Calculated properties

As1 Ga1 P2 Sb2 (space group I4mm); MACE-MPA-0 (machine-learned potential); ΔEf 0.07 eV/atom
Ti2Fe2Ir2AlGa (space group P-4m2); TPSS (remark: doubtful: it includes the strain energy of another functional's geometry); ΔEf -0.75 eV/atom
PdV2Se6 (space group C2/m); r2SCAN+D3(BJ); ΔEf -0.61 eV/atom
Hg1 Pb3 S3 Se1 (space group R3m); PET-OMAD-S (machine-learned potential); ΔEf -0.41 eV/atom
Ta2 V3 W1 (space group R-3m); MS1 (remark: doubtful: it includes the strain energy of another functional's geometry); ΔEf -0.14 eV/atom
H1 In1 Na1 P1 (space group P6₃mc); PBEsol; ΔEf -0.23 eV/atom
C28 Cl14 O6 (space group P2₁/c); MS-PBEl (remark: doubtful: it includes the strain energy of another functional's geometry); ΔEf -0.13 eV/atom
Mn3 Ni5 (space group Cmmm); PET-OMat-S (machine-learned potential); ΔEf -0.08 eV/atom
ZnIrBr6 (space group R-3); r2SCAN; ΔEf -0.60 eV/atom
Ni5 Ti2 (space group R-3m); MACE-MPA-0 (machine-learned potential); ΔEf 0.06 eV/atom
Y2H2BrI3 (space group P-6m2), P3m1 order with 15% unlike pairs; PET-OMAD-S (machine-learned potential) (remark: doubtful: it includes the strain energy of another functional's geometry); ΔEf -1.46 eV/atom
Fe1 Ni4 Pd2 Pt1 (space group P2/m); r2SCAN; ΔEf -0.07 eV/atom